Calculated properties

compound, symmetry, case, method, remark, result
diamond (C), -, platinum interstitial defect, HSE, a lower state may be missing; this method missed its lab check, highest stable charge 2 e
Re2P, Pnma, "after r2SCAN structural relaxation, unit cell with b < a < c", r²SCAN + Boltzmann transport with a constant mean free path, this method missed its lab check, apparent carrier density from the size of the mean Hall coefficient at 295 K 7.37 ×10²² cm⁻³; Hall mobility at 295 K per nm of mean free path 0.650 cm²/(V s)
amorphous InGaZnO4 of low density (5.24 g/cm³), -, "O atom (bonded to 1 In, 1 Ga and 1 Zn; 3.00 Å from the defect) at interstitial H (charge +1; as a hydroxyl; nearest metals Zn at 2.4 Å, In at 2.6 Å, Zn at 2.6 Å, Zn at 2.8 Å and In at 2.9 Å)", r²SCAN, such values missed their lab check; a learned potential made the glass, quadrupole coupling C_Q of ¹⁷O 4.90 MHz; field-gradient asymmetry η 0.29
amorphous Al2O3 surface bearing 7.2 OH groups per nm², -, "reaction O-H* + MoCl5 → O-MoCl4* + HCl at a full inhibitor layer of HCOOH (bound by HCOOH + OH* → CHO2* + H2O; 4.5 per nm²), 1.11 nm² slab cell, gas phase at 10 Pa", transition-state theory on r²SCAN+rVV10, not checked against measurements; an unconfirmed saddle; one patch of a glass that a learned potential made; other bonds change too; the slab has a lower form; with estimated vibrations, Arrhenius activation energy of the reaction from the adsorbed state (400 °C) 2.15 eV; log10 of the prefactor of the reaction from the adsorbed state in s⁻¹ (400 °C) 13.2; log10 of the rate constant of the reaction from the adsorbed state in s⁻¹ (400 °C) -2.9; log10 of the reverse rate constant in s⁻¹ (400 °C) 6.6; log10 of the reaction probability per collision (400 °C) -11.5
RuAl, Pm-3m, chromium substitutional on aluminum, GGA-PBEsol, it's magnetic in only some functionals, local magnetic moment of the Cr defect atom along the cell's 0.00 μB
product complex of the gas-phase ligand exchange MoO2Cl2 + Al(N(CH3)2)3 → MoO2(N(CH3)2)Cl + Al(N(CH3)2)2Cl, -, multiplicity: singlet, ωB97M-V//ωB97X-D3(BJ), not checked against measurements, enthalpy at 298 K relative to the separated reactants -219.2 kJ/mol
"calcium- and zirconium-codoped wurtzite GaN, with 8.33% and 8.33% of cation sites occupied, respectively", -, "stress-free, one Ga40Ca4Zr4N48 SQS, most favourable unconstrained ferroelectric reversal path identified in a cell of 48 f.u.", HSE06 on r²SCAN+rVV10 geometries, -, calculated band gap (at the transition state) 2.8 eV
single Ru adatom on the W_0.75Ni_0.25 top layer of W(110), -, -, transition-state theory on r²SCAN+rVV10, "not checked against measurements; the added element's arrangement is assumed; the prefactor is assumed, and may be tenfold off", rate per path of exchange with a surface atom (25 °C) 1.3e-10 s⁻¹; rate per path of exchange with a surface atom (100 °C) 3.9e-06 s⁻¹; rate per path of exchange with a surface atom (250 °C) 0.48 s⁻¹; rate per path of exchange with a surface atom (400 °C) 320 s⁻¹
8-formula-unit SrHfO3 perovskite supercell with 1 Nb substituted for Hf and 1 N for O, -, "zero-stress geometry in P1, lowest-energy atomic arrangement found, axes chosen so that apc ≤ bpc ≤ cpc", LDA, not checked against measurements, lattice constant a 4.017 Å; lattice constant b 4.026 Å; lattice constant c 4.053 Å; volume per formula unit 65.53 Å³; mean bond angle at the anions that join octahedra 156.3 degrees; largest deviation of a cell angle from 90° 0.3 degrees
gas-phase reaction MnBr → Mn + Br, -, -, a collision-limit estimate on CCSD(T)//PBE0-D3(BJ), not checked against measurements, log10 of an upper bound on the high-pressure rate constant in s⁻¹ (200 °C) -16.6; log10 of an upper bound on the high-pressure rate constant in s⁻¹ (300 °C) -11.3; log10 of an upper bound on the high-pressure rate constant in s⁻¹ (400 °C) -7.5
amorphous SiO2 surface bearing 4.1 OH groups per nm², -, "reaction [C6H14Si]H* + RuO4 → [C6H14Si]ORuO2(OH)* at a full inhibitor layer of butyl(dimethylamino)dimethylsilane (bound by SiMe2(nBu)(NMe2) + H* → SiC6H15* + C2H7N; 2.1 per nm²), less one molecule per cell,, 1.45 nm² slab cell, gas phase at 10 Pa", transition-state theory on rev-vdW-DF2//r²SCAN+rVV10, not checked against measurements; one patch of a glass that a learned potential made; the slab has a lower form; with estimated vibrations, Arrhenius activation energy of the reaction from the adsorbed state (250 °C) 0.91 eV; log10 of the rate constant of the reaction from the adsorbed state in s⁻¹ (250 °C) 3.3; log10 of the reverse rate constant in s⁻¹ (250 °C) -0.1; log10 of the reaction probability per collision (250 °C) -9.8
W(110)/a-SiO2/W(110) stack with 1.8 extra O atoms per nm², -, W atom (bonded to 2 Si at 2.48 to 2.52 Å and 10 W at 2.67 to 3.15 Å; in the electrode's outer plane) in a stack, r²SCAN, "one small model of the interface; the stack has a lower, rebuilt form", Bader charge of W (ground state) 0.03 e
aqueous cleavage of the Ge-O bond of Ge(OH)2F-OSiH3 (a cluster model of SiGe's oxide) by H2O2 (keeping its O-O bond), -, "microsolvated by 3 extra waters, 1 mol/L etchant, associative route", PBE0-D3(BJ)/SMD//B3LYP-D4, this method missed its lab check, "Gibbs energy of the reactant complex relative to the separated reactants (25 °C) 16.3 kJ/mol; Gibbs energy of the first transition state relative to the separated reactants (Ge-O forms and H transfer, 25 °C) 32.4 kJ/mol; Gibbs energy of the first intermediate relative to the separated reactants (adduct, 25 °C) 23.9 kJ/mol; Gibbs energy of the second transition state relative to the separated reactants (H transfer, 25 °C) 39.3 kJ/mol; Gibbs energy of the second intermediate relative to the separated reactants (adduct, 25 °C) 39.4 kJ/mol; Gibbs energy of the third transition state relative to the separated reactants (Ge-O breaks, 25 °C) 49.5 kJ/mol"
gaseous Si(NHSiMe3), -, name: (trimethylsilylamido)silicon, CCSD(T)//ωB97X-D3(BJ), not checked against measurements, vertical ionization energy 6.46 eV; adiabatic ionization energy 6.16 eV
C2 on Si-terminated C54-TiSi2(111), -, -, rev-vdW-DF2, this method missed its lab check, formation energy (against CH4(g) and H2(g)) 3.54 eV
CO/Si(100)-(2×1) with OH and H on opposite ends of each dimer and every OH on the same side of the row, -, "coverage 0.85 per nm², reacted: its C on 2 Si, inserted into a surface bond, and in the surface 1 Si-Si bond opened", rev-vdW-DF2//r²SCAN+rVV10, not checked against measurements; other products may be lower, reactive adsorption energy from the gas (negative if exothermic) -0.46 eV
single gas-phase pair of neutral Ti and Lu atoms, -, "lowest-energy electronic solution found, head-on encounter, energy as ECM", scalar-relativistic CCSD(T), "not checked against measurements; less sure, as one determinant describes the pair poorly", distance of closest approach (at 1 eV) 2.002 Å; distance of closest approach (at 3 eV) 1.801 Å
w-Al0.67Sc0.33N with 4.17% P on the anion sublattice, -, "stress-free, Al32Sc16P2N46 SQS supercell, one configuration", r²SCAN+rVV10, -, mean Bader charge of Al 2.49 e; mean Bader charge of Sc 1.88 e; mean Bader charge of N -2.29 e; mean Bader charge of P -2.09 e
CH3CH2CH2CH on the Al-terminated (001) surface of θ-phase CuAl2, -, -, rev-vdW-DF2, -, net Bader charge on the adsorbate -1.41 e; work function change on adsorption (one adsorbate per 1.46 nm²) -0.12 eV; highest harmonic wavenumber of the adsorbate 3007 cm-1
"TS(NbBr5 + SiH4 → Nb(SiH3)Br4 + HBr, gas-phase silylation)", -, singlet pathway, ωB97X-D3(BJ), -, H-Br distance (forming bond) 1.49 Å; H-Br Mayer bond order (forming bond) 0.71
RhPb2, I4/mcm, geometry optimized at the r²SCAN level, r²SCAN + spin-orbit coupling, -, ballistic conductance per area (across the (001) plane) 0.363 ×10¹⁵ S/m²; ballistic conductance per area (across the (100) plane) 0.396 ×10¹⁵ S/m²; ballistic conductance per area (across the (110) plane) 0.407 ×10¹⁵ S/m²; ballistic conductance per area (across the (101) plane) 0.382 ×10¹⁵ S/m²; ballistic conductance per area (across the (111) plane) 0.385 ×10¹⁵ S/m²
the reaction SiH2F2* → SiH2F* + F* on Si-terminated NbSi2(10-12), -, -, rev-vdW-DF2, this method missed its lab check, activation barrier from the adsorbed reactant 0.55 eV; energy of the transition state relative to the gas-phase reactant -0.30 eV
"Mg-doped layered hexagonal ZnO (33.3% of cation sites, layers held flat)", -, "film constrained in plane to the (0001) net of the wurtzite phase, equibiaxial strain +3%, alloy modeled by one Zn32Mg16O48 SQS", LDA, not checked against measurements, lattice constant a 3.301 Å; lattice constant c 4.462 Å
gas-phase ion-pair dissociation e⁻ + InCl2(OSiH3) → InCl(OSiH3)⁺ + Cl⁻ + e⁻, -, -, r²SCAN-D4//ωB97X-D3(BJ), not checked against measurements, thermochemical threshold energy at 0 K 8.06 eV